Calculated properties

bare Pd(111), ordered monolayer of the amine C4H11N (R-NH2 → RNH2*, R = butyl), 4.36 molecules per nm², 2 per cell | optB88-vdW on rev-vdW-DF2 geometries (remark: not checked against measurements; r2SCAN+rVV10's magnetism here may be an artefact) | reaction energy per molecule (from the uncoated surface and the gas, negative if favourable) -1.28 eV
α-cristobalite SiO2(101) with 4.9 ≡Si–OH per nm² and 4.9 added HCl per nm², recoil ejection of HCl from the surface, kick along the outward normal to the group HCl as a whole, which has no covalent bonds to the surface and whose H lies 0.34 Å below the highest atom, 1.63 nm² cell at 0 K, one trajectory after a recoil of 0.6858 eV | r²SCAN molecular dynamics | greatest force pulling the HCl back 0.26 eV/Å | rise of the HCl at the greatest force 0.58 Å | angle of its flight from the normal (as the HCl comes clear) 38 degrees | kinetic energy of its lateral motion (as the HCl comes clear) 0.08 eV | kinetic energy of its rotation and vibration (as the HCl comes clear) 0.00 eV | kinetic energy of the slab (as the HCl comes clear) 0.07 eV
Ga in place of one Ti atom 4.5 Å below the Ti(0001) surface | r²SCAN+rVV10 on rescaled rev-vdW-DF2 geometries (remark: the same calculation in rev-vdW-DF2 missed its lab check on pure metals; magnetic, but relaxed without spin) | substitution energy (Ga taken from gaseous GaH3 minus 3/2 H2, Ti returned to solid Ti) -2.86 eV
isolated N adatom on the bare NiAl(110) surface | transition-state theory on RPBE with r²SCAN+rVV10's prefactor (remark: the same calculation in r2SCAN+rVV10 missed its lab check on barriers) | rate per path of hopping in the easiest direction (25 °C) 7.7e-09 s⁻¹ | rate per path of hopping in the easiest direction (100 °C) 0.00013 s⁻¹ | rate per path of hopping in the easiest direction (250 °C) 8.5 s⁻¹ | rate per path of hopping in the easiest direction (400 °C) 4000 s⁻¹
H2O2 on the fully Si–Cl terminated Si(111) surface, coverage 0.87 per nm², reacted: split into OH2 (unbound) and O (on Si), 1 O-O and 1 O-H bonds opened and 1 O-H bond formed | RPBE-D3//r²SCAN+rVV10 (remark: not checked against measurements; other products may be lower) | reactive adsorption energy from the gas (negative if exothermic) -3.77 eV
polar orthorhombic hafnium oxide [Pca21], Si_Hf-Ti_Hf pair, in its lowest form at each charge | DD-r²SCAN (remark: not checked against measurements) | relaxation volume (charge -1, Fermi level at the valence band top) -4.7 Å³ | relaxation volume (charge -1, Fermi level at the conduction band bottom) -6.5 Å³
breaking of the Si-N bond in a cluster model of SiCN, Si(NH2)3-N(CH3)SiH3, by HF with H3O⁺ participation in the aqueous phase, 3 further explicit waters, etchant at 1 mol/L, its parts already together, associative path | ωB97M-V/C-PCM//B3LYP-D4 (remark: this method missed its lab check) | Gibbs energy of the fourth transition state relative to the separated reactants (Si-F forms, 25 °C) -77.7 kJ/mol | Gibbs energy of the fourth intermediate relative to the separated reactants (adduct, 25 °C) -159.7 kJ/mol | Gibbs energy of the fifth intermediate relative to the separated reactants (adduct, 25 °C) -118.3 kJ/mol | Gibbs energy of the sixth transition state relative to the separated reactants (H transfer, 25 °C) -121.0 kJ/mol | Gibbs energy of the sixth intermediate relative to the separated reactants (adduct, 25 °C) -132.0 kJ/mol | Gibbs energy of the seventh transition state relative to the separated reactants (Si-N breaks, 25 °C) -112.7 kJ/mol
fluorine-passivated α-Al2O3(0001) with 10.2 fluorine atoms per nm², ligand transfer F* + HI → I* + HF, which hands I to a top Al atom (originally bonded to 2 O and 2 F), 1.37 nm² cell | transition-state theory on ωB97M-V//r²SCAN+rVV10 (remark: r2SCAN+rVV10 missed its lab check on barriers; a lower path may exist; the starting site has a lower form) | log10 of the rate of crossing the barrier in s⁻¹ (from the gas at 1 Torr, per free site, 150 °C) -0.6 | log10 of the rate of crossing the barrier in s⁻¹ (from the gas at 1 Torr, per free site, 250 °C) 0.0 | log10 of the rate of crossing the barrier in s⁻¹ (from the gas at 1 Torr, per free site, 350 °C) 0.4 | log10 of the rate constant of crossing the barrier in s⁻¹ (from the adsorbed state, 150 °C) 6.0 | log10 of the rate constant of crossing the barrier in s⁻¹ (from the adsorbed state, 250 °C) 7.2 | log10 of the rate constant of crossing the barrier in s⁻¹ (from the adsorbed state, 350 °C) 8.0
O-vacancy defect near the interface of an amorphous HfO2 film on amorphous In2O3, 2.0 Å into the amorphous HfO2 from interface 1, at a site bonded to 3 Hf + 1 In | HSE (remark: one site in one model) | net spin moment (charge state 0) 0.00 μB | shortest distance across the vacancy, In-Hf (charge state 0) 2.88 Å
a-InGaZnO4 terminated by OH at an areal density of 6.9 nm⁻², band of the antisymmetric Zn-O stretch of O bonded to Al and two Zn (mixed with the skeletal bend at Al bonded to two Cl and two O; one mode per cell) at the reacting site before the step O-H* + O-AlCl2* → (O)2AlCl* + HCl (earlier: AlCl3 monomer binds at O-H and loses Cl as HCl), 1.2 nm² cell | r²SCAN+rVV10 (remark: such values missed their lab check in r2SCAN+rVV10; one small patch, and a learned potential made the glass; other bonds also changed, which the equation doesn't show) | harmonic wavenumber 472 cm-1 | harmonic wavenumber with D in place of H 474 cm-1
monoclinic zirconia, point defect Pt_Zr, charge +2, spin 1, about C1 symmetry, nucleus: Zr with 7 O at 2.06 to 2.26 Å, 4.33 Å from the atom with the most spin | HSE (remark: hardly checked against measurements for such a metal; a lower, rearranged state exists; the isotropic part is numerically unsure by about 3 MHz; the isotropic part lacks core polarization) | isotropic ⁹¹Zr hyperfine coupling a -5.49 MHz
GeSe2 in non-crystalline form, reaction Ge-Se + H2O → Ge-OH + H-Se of one molecule with one Ge-Se bond, at one 2.39 Å bond picked as typical, with the attacked Ge bonded to 4 Se, and the leaving Se to 2 Ge at an angle of 78° to the bond | r²SCAN+rVV10 (remark: barely checked against measurements; a learned potential made the glass; probably about 0.2 eV too low, to judge by coupled cluster on molecules; the highest of 2 saddles) | transition-state energy (relative to the free gas and the empty glass) 1.07 eV | activation barrier (from the molecule's lowest state beside the bond) 1.47 eV
cuprous oxide (Cu2O) [Pn-3m], N_O-Zn_Cu pair, charge 0, C3v symmetry, local vibrational mode: the 2nd highest of 2, 2-fold degenerate | r²SCAN (remark: its lab check passed, but had no case like this) | isotope shift of the harmonic wavenumber (¹⁵N in place of ¹⁴N at the defect's N) -17.4 cm-1
TaBr(ads) → Ta(ads) + Br(ads) on Al3Ta(110) (Al termination) with 17.9 Ta nm⁻² preadsorbed, 1.4 nm² cell | harmonic transition-state theory on optB88-vdW//rev-vdW-DF2 (remark: the same calculation in rev-vdW-DF2 missed its lab check on clean surfaces' barriers) | log10 of the forward rate constant in s⁻¹ (200 °C) 11.7 | log10 of the forward rate constant in s⁻¹ (300 °C) 11.8 | log10 of the forward rate constant in s⁻¹ (400 °C) 11.9 | log10 of the backward rate constant in s⁻¹ (300 °C, per site at unit coverages) 9.2
the product complex of the gas-phase protolysis InCp + HI → InI + CpH, singlet | ωB97X-D3(BJ) | In-C distance (bond that the reaction breaks) 3.18 Å | In-C Mayer bond order (bond that the reaction breaks) 0.24 | H-I distance (bond that the reaction breaks) 5.57 Å | H-I Mayer bond order (bond that the reaction breaks) 0.00 | In-I distance (bond that the reaction forms) 2.74 Å | In-I Mayer bond order (bond that the reaction forms) 0.90
hafnium silicate (HfSiO4) [I41/amd], Ti_Hf-V_O pair, charge 0, atom: O with 1 Si at 1.66 Å, 1 Ti at 2.06 Å and 1 Hf at 2.22 Å, 2.1 Å from the defect | HSE06 ΔSCF on r²SCAN geometries (remark: such values missed their lab check) | core-level O 1s binding-energy shift (relative to the perfect crystal) 0.09 eV